Calculated properties

GGA-PBE gives VMn2Sn in Ama2 (remark: doubtful) a volume of 15 Å³ per atom.